First-principles data

[optB86b-vdW] calcium hexafluoroplatinate [R-3, no. 148]: formation energy = -2.46 eV atom⁻¹